crystal; space group; system; method; theoretical Eg [eV]
ordered MgS0.125Se0.875; P3m1; -3% (0001) biaxial strain; revPBE0; 4.5